DFT results

PET-OMAD-S (machine-learned potential) gives SnSi₂C₃ (P3m1) a min. optical phonon freq. at Γ (imag. as negative) of 124.0 cm⁻¹.